Crystal; Space group; Method; Formation enthalpy [eV per atom]
TlBa2NbO6; Fm-3m, No. 225; HSE; -2.40